sublimation 1/2 Sb2Cl10(s) → Cl5Sb(g) (SMILES [Cl][Sb-]1([Cl])([Cl])([Cl])[Cl+][Sb-]([Cl])([Cl])([Cl])([Cl])[Cl+]1), 4 formula units per primitive cell of the P21/c molecular crystal; rev-vdW-DF2 (remark: this method missed its lab check on differences between like compounds; probably too high, as the crystal has no thermal expansion or disorder); sublimation entropy at 298 K and 1 bar: 187 J/(mol K)
gas-phase dissociation ZnCl2(NMe3) → ZnCl(NMe3) + Cl; PBE0-D3(BJ)//ωB97X-D3(BJ) (remark: not checked against measurements); bond dissociation energy at 0 K: 4.61 eV